- amorphous Ga-Zn-O with Ga:Zn = 5:1, O atom (neighbours Ga at 1.85 Å (which has 4 O), Ga at 1.88 Å (4 O), Ga at 1.93 Å (4 O); 2.43 Å from the defect) at an O vacancy (charge +2; the missing O was bonded to 3 Ga; nearest metals Ga at 2.0 Å, Ga at 2.1 Å, Ga at 2.7 Å, Ga at 2.7 Å and Zn at 3.2 Å): DFT-r2SCAN (remark: not checked against measurements; a learned potential made the glass; without the cell's charged background, about 0.2 eV higher per unit of positive charge; with the core hole its sign may differ) initial-state O 1s binding-energy shift (relative to its element's mean in the defect-free film) 0.85 eV, initial-state O 1s binding-energy shift (relative to the same atom without the defect) 0.94 eV
- amorphous In-Ga-O with In:Ga = 2:1, O atom (bonded to 3 In; 1.86 Å from the defect) at interstitial H (charge +1; as a hydroxyl; nearest metals Ga at 2.5 Å, In at 2.7 Å, In at 2.8 Å, Ga at 3.1 Å and In at 3.1 Å): DFT-r2SCAN (remark: not checked against measurements; a learned potential made the glass; includes a lasting rearrangement of the glass; without the cell's charged background, about 0.2 eV higher per unit of positive charge; with the core hole its sign may differ) initial-state O 1s binding-energy shift (relative to its element's mean in the defect-free film) 0.01 eV, initial-state O 1s binding-energy shift (relative to the same atom without the defect) 0.25 eV
- amorphous multicomponent oxide with In, Ga and Zn cations in a mole ratio of 3:1:1, O atom (bonded to 4 In; 2.64 Å from the defect) at interstitial H (charge -1; as H on metal; nearest metals In at 1.7 Å, Ga at 2.4 Å, Ga at 2.9 Å, In at 2.9 Å and In at 3.2 Å): DFT-r2SCAN (remark: not checked against measurements; a learned potential made the glass; usually not the lowest form at this charge; without the cell's charged background, about 0.2 eV higher per unit of positive charge; with the core hole its sign may differ) initial-state O 1s binding-energy shift (relative to its element's mean in the defect-free film) -0.57 eV, initial-state O 1s binding-energy shift (relative to the same atom without the defect) -0.46 eV
- amorphous InGaZnO4 (cooled at 270 K/ps), O atom (bonded to 1 In and 3 Zn; 2.70 Å from the defect) at two interstitial H from a split H2 (charge 0; as one H on metal and a hydroxyl; the metals nearest to either H are Zn at 1.7 Å, In at 2.1 Å, Zn at 2.5 Å, Zn at 2.5 Å and In at 2.7 Å): DFT-r2SCAN (remark: not checked against measurements; a learned potential made the glass; with the core hole its sign may differ) initial-state O 1s binding-energy shift (relative to its element's mean in the defect-free film) -0.03 eV, initial-state O 1s binding-energy shift (relative to the same atom without the defect) 0.02 eV
- amorphous multicomponent oxide with In, Ga and Zn cations in a mole ratio of 1:3:6, O atom (bonded to 1 In, 1 Ga and 1 Zn; 3.14 Å from the defect) at an O vacancy holding one H (charge +1; as H on metal; the missing O was bonded to 1 In, 1 Ga and 2 Zn; nearest metals Zn at 1.9 Å, Zn at 2.0 Å, Ga at 2.4 Å, In at 2.4 Å and Zn at 2.9 Å): DFT-r2SCAN (remark: not checked against measurements; a learned potential made the glass; without the cell's charged background, about 0.2 eV higher per unit of positive charge; with the core hole its sign may differ) initial-state O 1s binding-energy shift (relative to its element's mean in the defect-free film) -0.10 eV, initial-state O 1s binding-energy shift (relative to the same atom without the defect) 0.04 eV
- amorphous In-Zn oxide (In:Zn = 1:2), O atom (bonded to 1 In and 4 Zn; 3.35 Å from the defect) at an O vacancy holding one H (charge -1; as H on metal; the missing O was bonded to 4 Zn; nearest metals Zn at 1.7 Å, Zn at 1.7 Å, Zn at 1.9 Å, Zn at 2.3 Å and Zn at 3.2 Å): DFT-r2SCAN (remark: not checked against measurements; a learned potential made the glass; it may ionize in a larger cell; metals trap two of the electrons, and in HSE06 such forms are almost never as stable as charge +1; without the cell's charged background, about 0.2 eV higher per unit of positive charge; with the core hole its sign may differ) initial-state O 1s binding-energy shift (relative to its element's mean in the defect-free film) 0.20 eV, initial-state O 1s binding-energy shift (relative to the same atom without the defect) 0.06 eV
- amorphous Ga-Zn-O with Ga:Zn = 1:1, O atom (bonded to 2 Ga and 1 Zn; 3.21 Å from the defect) at an O vacancy (charge +2; the missing O was bonded to 2 Ga and 1 Zn; nearest metals Ga at 1.8 Å, Zn at 2.5 Å, Ga at 2.6 Å, Ga at 2.7 Å and Ga at 3.4 Å): DFT-r2SCAN (remark: not checked against measurements; a learned potential made the glass; includes a lasting rearrangement of the glass; without the cell's charged background, about 0.2 eV higher per unit of positive charge; with the core hole its sign may differ) initial-state O 1s binding-energy shift (relative to its element's mean in the defect-free film) 0.21 eV, initial-state O 1s binding-energy shift (relative to the same atom without the defect) 0.08 eV
- amorphous Ga-Zn oxide (Ga:Zn = 1:5), O atom (bonded to 1 Ga and 3 Zn; 2.69 Å from the defect) at an O vacancy (charge +2; the missing O was bonded to 1 Ga and 2 Zn; nearest metals Ga at 2.4 Å, Zn at 2.7 Å, Zn at 2.7 Å, Zn at 2.7 Å and Zn at 2.8 Å): DFT-r2SCAN (remark: not checked against measurements; a learned potential made the glass; without the cell's charged background, about 0.2 eV higher per unit of positive charge; with the core hole its sign may differ) initial-state O 1s binding-energy shift (relative to its element's mean in the defect-free film) 0.49 eV, initial-state O 1s binding-energy shift (relative to the same atom without the defect) 0.33 eV
- amorphous multicomponent oxide with In, Ga and Zn cations in a mole ratio of 1:4:1, O atom (bonded to 3 Ga; 2.74 Å from the defect) at interstitial H (charge -1; as a hydroxyl; nearest metals Ga at 2.5 Å, Ga at 2.6 Å, In at 2.8 Å, Ga at 2.8 Å and Ga at 3.6 Å): DFT-r2SCAN (remark: not checked against measurements; a learned potential made the glass; metals trap two of the electrons, and in HSE06 such forms are almost never as stable as charge +1; without the cell's charged background, about 0.2 eV higher per unit of positive charge; with the core hole its sign may differ) initial-state O 1s binding-energy shift (relative to its element's mean in the defect-free film) -0.49 eV, initial-state O 1s binding-energy shift (relative to the same atom without the defect) -0.29 eV
- amorphous multicomponent oxide with In, Ga and Zn cations in a mole ratio of 1:3:2, O atom (bonded to 1 Ga and 2 Zn; 2.89 Å from the defect) at interstitial H (charge +1; as a hydroxyl; nearest metals Zn at 2.3 Å, Ga at 2.3 Å, Zn at 2.8 Å, Ga at 2.9 Å and Ga at 3.0 Å): DFT-r2SCAN (remark: not checked against measurements; a learned potential made the glass; includes a lasting rearrangement of the glass; without the cell's charged background, about 0.2 eV higher per unit of positive charge; with the core hole its sign may differ) initial-state O 1s binding-energy shift (relative to its element's mean in the defect-free film) 0.32 eV, initial-state O 1s binding-energy shift (relative to the same atom without the defect) 0.03 eV
- amorphous In-Ga-Zn oxide (In:Ga:Zn = 1:1:2), O atom (of a hydroxyl; neighbours In at 2.18 Å (which has 6 O), In at 2.19 Å (6 O); H at 0.970 Å; 0.97 Å from the defect) at interstitial H (charge +1; as a hydroxyl; nearest metals In at 2.7 Å, In at 2.8 Å, Zn at 2.9 Å, Zn at 2.9 Å and Ga at 3.1 Å): DFT-r2SCAN (remark: not checked against measurements; a learned potential made the glass; without the cell's charged background, about 0.2 eV higher per unit of positive charge; with the core hole its sign may differ) initial-state O 1s binding-energy shift (relative to its element's mean in the defect-free film) 0.31 eV, initial-state O 1s binding-energy shift (relative to the same atom without the defect) 0.68 eV
- amorphous multicomponent oxide with In, Ga and Zn cations in a mole ratio of 2:1:1, O atom (bonded to 3 In and 1 Ga; 3.95 Å from the defect) at interstitial H (charge -1; as a hydroxyl; nearest metals Zn at 2.6 Å, Ga at 2.7 Å, In at 2.7 Å, In at 2.7 Å and Zn at 3.1 Å): DFT-r2SCAN (remark: not checked against measurements; a learned potential made the glass; it may ionize in a larger cell; metals trap two of the electrons, and in HSE06 such forms are almost never as stable as charge +1; without the cell's charged background, about 0.2 eV higher per unit of positive charge; with the core hole its sign may differ) initial-state O 1s binding-energy shift (relative to its element's mean in the defect-free film) 0.10 eV, initial-state O 1s binding-energy shift (relative to the same atom without the defect) -0.02 eV
- In2O3 with an amorphous structure, O atom (bonded to 3 In; 2.69 Å from the defect) at interstitial H (charge -1; as a hydroxyl; nearest metals In at 2.6 Å, In at 2.7 Å, In at 2.8 Å, In at 3.5 Å and In at 3.6 Å): DFT-r2SCAN (remark: not checked against measurements; a learned potential made the glass; the structure isn't a minimum in HSE06; it may ionize in a larger cell; metals trap two of the electrons, and in HSE06 such forms are almost never as stable as charge +1; includes a lasting rearrangement of the glass; without the cell's charged background, about 0.2 eV higher per unit of positive charge; with the core hole its sign may differ) initial-state O 1s binding-energy shift (relative to its element's mean in the defect-free film) -0.21 eV, initial-state O 1s binding-energy shift (relative to the same atom without the defect) 0.17 eV
- amorphous In-Zn-O with In:Zn = 2:1, O atom (bonded to 2 In and 1 Zn; 2.90 Å from the defect) at interstitial H (charge -1; as a hydroxyl; nearest metals In at 2.4 Å, In at 2.5 Å, Zn at 2.6 Å, In at 2.7 Å and In at 2.8 Å): DFT-r2SCAN (remark: not checked against measurements; a learned potential made the glass; it may ionize in a larger cell; metals trap two of the electrons, and in HSE06 such forms are almost never as stable as charge +1; includes a lasting rearrangement of the glass; without the cell's charged background, about 0.2 eV higher per unit of positive charge; with the core hole its sign may differ) initial-state O 1s binding-energy shift (relative to its element's mean in the defect-free film) -0.40 eV, initial-state O 1s binding-energy shift (relative to the same atom without the defect) -0.23 eV
- amorphous Ga-Zn-O with Ga:Zn = 1:2, O atom (bonded to 4 Zn; 3.96 Å from the defect) at an O vacancy (charge +2; the missing O was bonded to 1 Ga and 2 Zn; nearest metals Zn at 2.1 Å, Zn at 2.1 Å, Ga at 2.5 Å, Zn at 2.9 Å and Zn at 3.3 Å): DFT-r2SCAN (remark: not checked against measurements; a learned potential made the glass; includes a lasting rearrangement of the glass; without the cell's charged background, about 0.2 eV higher per unit of positive charge; with the core hole its sign may differ) initial-state O 1s binding-energy shift (relative to its element's mean in the defect-free film) 0.23 eV, initial-state O 1s binding-energy shift (relative to the same atom without the defect) -0.12 eV
- amorphous Ga-Zn-O with Ga:Zn = 2:1, O atom (bonded to 2 Ga and 1 Zn; 3.06 Å from the defect) at interstitial H (charge -1; as a hydroxyl; nearest metals Ga at 2.4 Å, Zn at 2.5 Å, Zn at 2.7 Å, Ga at 3.2 Å and Ga at 3.2 Å): DFT-r2SCAN (remark: not checked against measurements; a learned potential made the glass; metals trap two of the electrons; without the cell's charged background, about 0.2 eV higher per unit of positive charge; with the core hole its sign may differ) initial-state O 1s binding-energy shift (relative to its element's mean in the defect-free film) -0.10 eV, initial-state O 1s binding-energy shift (relative to the same atom without the defect) -0.21 eV
- amorphous multicomponent oxide with In, Ga and Zn cations in a mole ratio of 1:1:4, O atom (bonded to 1 In, 1 Ga and 1 Zn; 2.76 Å from the defect) at interstitial H (charge +1; as a hydroxyl; nearest metals Zn at 2.4 Å, Ga at 2.4 Å, Zn at 2.6 Å, In at 2.7 Å and Ga at 3.3 Å): DFT-r2SCAN (remark: not checked against measurements; a learned potential made the glass; includes a lasting rearrangement of the glass; without the cell's charged background, about 0.2 eV higher per unit of positive charge; with the core hole its sign may differ) initial-state O 1s binding-energy shift (relative to its element's mean in the defect-free film) 0.40 eV, initial-state O 1s binding-energy shift (relative to the same atom without the defect) 0.06 eV
- amorphous In-Ga-Zn oxide (In:Ga:Zn = 5:1:3), O atom (bonded to 2 In and 2 Zn; 3.54 Å from the defect) at an O vacancy with one H 2.5 Å away (charge -1; as H on metal; the missing O was bonded to 2 In, 1 Ga and 1 Zn; the metals nearest to the vacant site are In at 1.8 Å, In at 1.9 Å, In at 2.7 Å, In at 3.3 Å and Ga at 3.6 Å): DFT-r2SCAN (remark: not checked against measurements; a learned potential made the glass; it may ionize in a larger cell; metals trap two of the electrons, and in HSE06 such forms are almost never as stable as charge +1; without the cell's charged background, about 0.2 eV higher per unit of positive charge; with the core hole its sign may differ) initial-state O 1s binding-energy shift (relative to its element's mean in the defect-free film) 0.39 eV, initial-state O 1s binding-energy shift (relative to the same atom without the defect) 0.06 eV
- amorphous In-Ga-Zn oxide (In:Ga:Zn = 10:1:1), O atom (bonded to 2 In and 1 Ga; 3.41 Å from the defect) at interstitial H (charge +1; as a hydroxyl; nearest metals In at 2.5 Å, In at 2.6 Å, In at 2.6 Å, In at 2.8 Å and In at 3.1 Å): DFT-r2SCAN (remark: not checked against measurements; a learned potential made the glass; includes a lasting rearrangement of the glass; without the cell's charged background, about 0.2 eV higher per unit of positive charge; with the core hole its sign may differ) initial-state O 1s binding-energy shift (relative to its element's mean in the defect-free film) 0.29 eV, initial-state O 1s binding-energy shift (relative to the same atom without the defect) 0.44 eV
- amorphous In-Zn oxide (In:Zn = 1:5), O atom (neighbours Zn at 2.07 Å (which has 4 O), In at 2.11 Å (4 O), In at 2.12 Å (4 O), Zn at 2.23 Å (4 O); 2.32 Å from the defect) at an O vacancy (charge +2; the missing O was bonded to 3 In and 1 Zn; nearest metals In at 2.3 Å, In at 2.4 Å, In at 2.7 Å, Zn at 2.8 Å and Zn at 3.2 Å): DFT-r2SCAN (remark: not checked against measurements; a learned potential made the glass; without the cell's charged background, about 0.2 eV higher per unit of positive charge; with the core hole its sign may differ) initial-state O 1s binding-energy shift (relative to its element's mean in the defect-free film) 0.81 eV, initial-state O 1s binding-energy shift (relative to the same atom without the defect) 0.79 eV
- amorphous multicomponent oxide with In, Ga and Zn cations in a mole ratio of 2:3:1, O atom (of a hydroxyl; neighbours Zn at 1.88 Å (which has 4 O), In at 2.11 Å (6 O); H at 0.980 Å; 0.98 Å from the defect) at interstitial H (charge -1; as a hydroxyl; nearest metals Zn at 2.3 Å, Ga at 2.5 Å, In at 2.7 Å, In at 3.0 Å and Ga at 3.1 Å): DFT-r2SCAN (remark: not checked against measurements; a learned potential made the glass; it may ionize in a larger cell; metals trap two of the electrons, and in HSE06 such forms are almost never as stable as charge +1; includes a lasting rearrangement of the glass; without the cell's charged background, about 0.2 eV higher per unit of positive charge; with the core hole its sign may differ) initial-state O 1s binding-energy shift (relative to its element's mean in the defect-free film) 0.22 eV, initial-state O 1s binding-energy shift (relative to the same atom without the defect) 0.79 eV
- amorphous In-Ga-Zn oxide (In:Ga:Zn = 2:2:1), O atom (bonded to 1 In, 1 Ga and 1 Zn; 2.93 Å from the defect) at interstitial H (charge +1; as a hydroxyl; nearest metals In at 2.7 Å, Zn at 2.9 Å, In at 3.0 Å, Zn at 3.0 Å and In at 3.0 Å): DFT-r2SCAN (remark: not checked against measurements; a learned potential made the glass; includes a lasting rearrangement of the glass; without the cell's charged background, about 0.2 eV higher per unit of positive charge; with the core hole its sign may differ) initial-state O 1s binding-energy shift (relative to its element's mean in the defect-free film) -0.05 eV, initial-state O 1s binding-energy shift (relative to the same atom without the defect) -0.21 eV
- amorphous In-Ga-O with In:Ga = 1:5, O atom (bonded to 1 In and 2 Ga; 2.39 Å from the defect) at interstitial H (charge -1; as a hydroxyl; nearest metals Ga at 2.6 Å, Ga at 2.6 Å, Ga at 2.7 Å, Ga at 2.8 Å and Ga at 3.0 Å): DFT-r2SCAN (remark: not checked against measurements; a learned potential made the glass; metals trap two of the electrons, and in HSE06 such forms are almost never as stable as charge +1; includes a lasting rearrangement of the glass; without the cell's charged background, about 0.2 eV higher per unit of positive charge; with the core hole its sign may differ) initial-state O 1s binding-energy shift (relative to its element's mean in the defect-free film) -0.24 eV, initial-state O 1s binding-energy shift (relative to the same atom without the defect) 0.11 eV
- amorphous multicomponent oxide with In, Ga and Zn cations in a mole ratio of 3:1:2, O atom (bonded to 4 In; 2.72 Å from the defect) at interstitial H (charge -1; as H on metal; nearest metals Zn at 1.7 Å, In at 1.8 Å, In at 2.8 Å, In at 2.8 Å and Ga at 3.4 Å): DFT-r2SCAN (remark: not checked against measurements; a learned potential made the glass; usually not the lowest form at this charge; without the cell's charged background, about 0.2 eV higher per unit of positive charge; with the core hole its sign may differ) initial-state O 1s binding-energy shift (relative to its element's mean in the defect-free film) -0.08 eV, initial-state O 1s binding-energy shift (relative to the same atom without the defect) -0.05 eV
- amorphous multicomponent oxide with In, Ga and Zn cations in a mole ratio of 1:2:1, O atom (bonded to 2 In, 1 Ga and 1 Zn; 2.70 Å from the defect) at an O vacancy holding one H (charge +1; as H on metal; the missing O was bonded to 2 In and 1 Ga; nearest metals Ga at 1.9 Å, In at 2.3 Å, In at 2.3 Å, Zn at 3.0 Å and In at 3.7 Å): DFT-r2SCAN (remark: not checked against measurements; a learned potential made the glass; without the cell's charged background, about 0.2 eV higher per unit of positive charge; with the core hole its sign may differ) initial-state O 1s binding-energy shift (relative to its element's mean in the defect-free film) -0.24 eV, initial-state O 1s binding-energy shift (relative to the same atom without the defect) 0.21 eV
- amorphous In-Ga oxide (In:Ga = 1:1), O atom (bonded to 1 In and 2 Ga; 3.46 Å from the defect) at an O vacancy (charge 0; the missing O was bonded to 3 Ga; nearest metals Ga at 1.5 Å, Ga at 1.6 Å, Ga at 2.4 Å, In at 3.4 Å and Ga at 3.4 Å): DFT-r2SCAN (remark: not checked against measurements; a learned potential made the glass; with the core hole its sign may differ) initial-state O 1s binding-energy shift (relative to its element's mean in the defect-free film) -0.02 eV, initial-state O 1s binding-energy shift (relative to the same atom without the defect) -0.12 eV
- amorphous In-Zn-O with In:Zn = 1:3, O atom (bonded to 4 Zn; 3.90 Å from the defect) at an O vacancy holding one H (charge +1; as H on metal; the missing O was bonded to 1 In and 3 Zn; nearest metals In at 1.8 Å, Zn at 2.1 Å, Zn at 2.2 Å, Zn at 2.2 Å and In at 3.3 Å): DFT-r2SCAN (remark: not checked against measurements; a learned potential made the glass; without the cell's charged background, about 0.2 eV higher per unit of positive charge; with the core hole its sign may differ) initial-state O 1s binding-energy shift (relative to its element's mean in the defect-free film) -0.73 eV, initial-state O 1s binding-energy shift (relative to the same atom without the defect) -0.14 eV
- amorphous In-Zn-O with In:Zn = 1:1, O atom (of a hydroxyl; neighbours Zn at 2.13 Å (which has 4 O), In at 2.24 Å (6 O), In at 2.40 Å (5 O); H at 0.990 Å; 0.99 Å from the defect) at interstitial H (charge +1; as a hydroxyl; nearest metals Zn at 2.2 Å, In at 2.6 Å, In at 2.7 Å, In at 2.7 Å and In at 2.9 Å): DFT-r2SCAN (remark: not checked against measurements; a learned potential made the glass; without the cell's charged background, about 0.2 eV higher per unit of positive charge; with the core hole its sign may differ) initial-state O 1s binding-energy shift (relative to its element's mean in the defect-free film) 0.65 eV, initial-state O 1s binding-energy shift (relative to the same atom without the defect) 0.79 eV
- amorphous In-Ga-O with In:Ga = 1:2, O atom (bonded to 2 Ga; to 3 Ga without the defect; 2.77 Å from the defect) at an O vacancy with one H 3.4 Å away (charge +1; as H on metal; the missing O was bonded to 1 In and 3 Ga; the metals nearest to the vacant site are Ga at 1.8 Å, Ga at 2.0 Å, Ga at 2.2 Å, In at 2.7 Å and Ga at 3.3 Å): DFT-r2SCAN (remark: not checked against measurements; a learned potential made the glass; without the cell's charged background, about 0.2 eV higher per unit of positive charge; with the core hole its sign may differ) initial-state O 1s binding-energy shift (relative to its element's mean in the defect-free film) -0.47 eV, initial-state O 1s binding-energy shift (relative to the same atom without the defect) -0.35 eV
- amorphous multicomponent oxide with In, Ga and Zn cations in a mole ratio of 2:1:2, O atom (bonded to 3 In; 3.87 Å from the defect) at interstitial H (charge -1; as H on metal; nearest metals In at 1.8 Å, Zn at 1.9 Å, Ga at 2.7 Å, Zn at 2.8 Å and In at 3.6 Å): DFT-r2SCAN (remark: not checked against measurements; a learned potential made the glass; usually not the lowest form at this charge; includes a lasting rearrangement of the glass; without the cell's charged background, about 0.2 eV higher per unit of positive charge; with the core hole its sign may differ) initial-state O 1s binding-energy shift (relative to its element's mean in the defect-free film) -0.18 eV, initial-state O 1s binding-energy shift (relative to the same atom without the defect) 0.15 eV
- amorphous In-Ga oxide (In:Ga = 3:1), O atom (bonded to 3 In and 1 Ga; 3.22 Å from the defect) at an O vacancy (charge +2; the missing O was bonded to 3 In and 1 Ga; nearest metals In at 2.1 Å, Ga at 2.4 Å, In at 2.5 Å, In at 2.7 Å and Ga at 3.3 Å): DFT-r2SCAN (remark: not checked against measurements; a learned potential made the glass; without the cell's charged background, about 0.2 eV higher per unit of positive charge; with the core hole its sign may differ) initial-state O 1s binding-energy shift (relative to its element's mean in the defect-free film) -0.02 eV, initial-state O 1s binding-energy shift (relative to the same atom without the defect) 0.23 eV
- amorphous In-Ga-Zn oxide (In:Ga:Zn = 3:2:1), O atom (bonded to 4 In; 3.00 Å from the defect) at interstitial H (charge +1; as a hydroxyl; nearest metals In at 2.6 Å, In at 2.6 Å, Ga at 2.6 Å, Ga at 2.7 Å and In at 3.0 Å): DFT-r2SCAN (remark: not checked against measurements; a learned potential made the glass; without the cell's charged background, about 0.2 eV higher per unit of positive charge; with the core hole its sign may differ) initial-state O 1s binding-energy shift (relative to its element's mean in the defect-free film) 0.18 eV, initial-state O 1s binding-energy shift (relative to the same atom without the defect) 0.10 eV